Compound, Symmetry, System, Functional, Remark, Result, experiment
β-tridymite SiO2, -, -, PBE+D4, doubtful, directional harmonic mean hole mass ⟨1/m_h*⟩⁻¹ 1.504 m₀, -
KSbO2S, P4mm, +4.5% shear strain between [001] and [110], PBEsol, doubtful, average DOS within approximately ±0.2 eV of the Fermi level 0.302 states/eV per atom, -
ordered Hg0.5Zn0.5S, "P3m1, #156", "ε = +3% along [11-20], all other strain components zero", SevenNet-l3i5 (machine-learned potential), -, lowest zone-centre optic mode frequency (negative when imaginary) 44.03 cm-1, -
ordered Ta0.5Nb0.5Co2, "P-6m2, #187", -, PET-OMat-S (machine-learned potential), -, lowest zone-centre optic mode frequency (negative when imaginary) 42.04 cm-1, -
Sn4PbGe3, Pm, -, MACE-MPA-0 (machine-learned potential), -, lowest zone-centre optic mode frequency (negative when imaginary) 25.97 cm-1, -
Ag1 Li3, "Fm-3m, #225", -, PW91, -, C44 20.37 GPa; Poisson's ratio (Voigt–Reuss–Hill average) 0.364, -
In1 P1, -, -0.5% (001) biaxial strain, HSE06, -, theoretical E_g (direct) 1.060 eV, unstrained In1 P1 (F-43m): band gap = 1.34 eV (298 K)
Ge1 S1 Se1, "P3m1, #156", -, PET-OMat-S+D3(BJ) (machine-learned potential), -, C44 7.35 GPa; Poisson's ratio (Voigt–Reuss–Hill average) 0.299, -
SrCaHfSnO6, F-43m, -, PBEsol, -, formation energy per atom -2.85 eV atom⁻¹, -
Ge5 Si6, "C2/c, #15", under 6 GPa, PBE, -, average DOS within approximately ±0.4 eV of the Fermi level 0.390 states/eV per atom, -
H2 Ni1 O5 Se1, "C2/c, #15", -, RPBE+U, -, theoretical bandgap energy 3.17 eV, -
SnGe3Se2S2, Pm, -1.5% biaxial strain in the (001) plane, GLLB-SC, -, CBM effective mass 0.24 m₀, -